{"compound": "Se-doped GaSb (F-43m, 2.7×10²⁰ cm⁻³, 1.56% of Sb sites substituted)", "system": "periodically repeated neutral impurity, at the pure host's r2SCAN+rVV10 lattice constants, SOC not included", "method": "TASK on r²SCAN geometries", "remark": "not checked against measurements", "L-valley offset from the conduction band edge in the undoped material [eV]": 0.217, "change in L-valley energy upon doping, measured from the conduction band edge [eV]": 0.207, "conduction valley offset ΔEΔ from the band edge at k/kX = 0.81 in the undoped crystal [eV]": 0.670, "change from undoped to doped in the band-edge-referenced energy of the conduction valley 0.81 of the way from the zone centre to X [eV]": 0.245}
{"compound": "AlSb (F-43m) with S on 6.25% of the Sb sites (1.1×10²¹ cm⁻³)", "system": "periodic array of neutral dopants, at the undoped r2SCAN+rVV10 lattice, no spin-orbit coupling", "method": "r2SCAN meta-GGA", "remark": "not checked against measurements; its carriers are neither clearly free nor bound", "L-valley offset from the conduction band edge in the undoped material [eV]": 0.229, "energy separation of the Γ valley from the lowest conduction band minimum in the undoped crystal [eV]": 0.626}
{"compound": "GaSb (F-43m) with Si on 6.25% of the Ga sites (1.1×10²¹ cm⁻³)", "system": "periodic array of neutral dopants, at the undoped r2SCAN+rVV10 lattice, no spin-orbit coupling", "method": "TASK on r²SCAN geometries", "remark": "not checked against measurements", "L-valley offset from the conduction band edge in the undoped material [eV]": 0.225, "change in L-valley energy upon doping, measured from the conduction band edge [eV]": 0.021, "conduction valley offset ΔEΔ from the band edge at k/kX = 0.81 in the undoped crystal [eV]": 0.683, "change from undoped to doped in the band-edge-referenced energy of the conduction valley 0.81 of the way from the zone centre to X [eV]": 0.020}
{"compound": "Mn-doped SiGe (F-43m, 7.3×10²⁰ cm⁻³, 3.12% of Si sites substituted)", "system": "ordered-alloy model without spin-orbit coupling, periodic arrangement of neutral dopant atoms, undoped bulk r2SCAN cell dimensions", "method": "TASK on r²SCAN geometries", "remark": "not checked against measurements; its carriers are neither clearly free nor bound", "L-valley offset from the conduction band edge in the undoped material [eV]": 0.541, "change in L-valley energy upon doping, measured from the conduction band edge [eV]": 0.021}
{"compound": "SiGe (F-43m) with V on 3.12% of the Ge sites (7.3×10²⁰ cm⁻³)", "system": "ordered alloy, periodic array of neutral dopants, at the undoped r2SCAN lattice, no spin-orbit coupling", "method": "HSE06 on r²SCAN geometries", "remark": "not checked against measurements", "L-valley offset from the conduction band edge in the undoped material [eV]": 0.427, "change in L-valley energy upon doping, measured from the conduction band edge [eV]": 0.014}
{"compound": "GaP (F-43m) with Mg on 1.56% of the Ga sites (3.9×10²⁰ cm⁻³)", "system": "periodic array of neutral dopants, at the undoped r2SCAN lattice, no spin-orbit coupling", "method": "LAK on r²SCAN geometries", "remark": "not checked against measurements", "L-valley offset from the conduction band edge in the undoped material [eV]": 0.229, "change in L-valley energy upon doping, measured from the conduction band edge [eV]": -0.002, "energy separation of the Γ valley from the lowest conduction band minimum in the undoped crystal [eV]": 0.660, "dopant-induced change in the offset of the zone-center conduction valley from the band edge [eV]": -0.012}
{"compound": "GaP (F-43m) with Sn on 3.12% of the Ga sites (7.7×10²⁰ cm⁻³)", "system": "periodic array of neutral dopants, at the undoped r2SCAN lattice, no spin-orbit coupling", "method": "TASK on r²SCAN geometries", "remark": "not checked against measurements", "L-valley offset from the conduction band edge in the undoped material [eV]": 0.232, "change in L-valley energy upon doping, measured from the conduction band edge [eV]": 0.035, "energy separation of the Γ valley from the lowest conduction band minimum in the undoped crystal [eV]": 0.797, "dopant-induced change in the offset of the zone-center conduction valley from the band edge [eV]": 0.032}
{"compound": "GaSb (F-43m) with Cd on 1.56% of the Ga sites (2.7×10²⁰ cm⁻³)", "system": "periodic array of neutral dopants, at the undoped r2SCAN+rVV10 lattice, no spin-orbit coupling", "method": "LAK on r²SCAN geometries", "remark": "not checked against measurements", "L-valley offset from the conduction band edge in the undoped material [eV]": 0.129, "change in L-valley energy upon doping, measured from the conduction band edge [eV]": -0.002, "conduction valley offset ΔEΔ from the band edge at k/kX = 0.81 in the undoped crystal [eV]": 0.464, "change from undoped to doped in the band-edge-referenced energy of the conduction valley 0.81 of the way from the zone centre to X [eV]": -0.001}
{"compound": "Se-substituted SiGe (F-43m, Si-site dopant fraction 6.25%, dopant concentration 1.5×10²¹ cm⁻³)", "system": "ordered alloy host, periodically repeated neutral impurities of -43m point symmetry, r2SCAN lattice of the dopant-free host, spin-orbit coupling not included", "method": "LAK on r²SCAN geometries", "remark": "not checked against measurements; its carriers are neither clearly free nor bound", "L-valley offset from the conduction band edge in the undoped material [eV]": 0.450}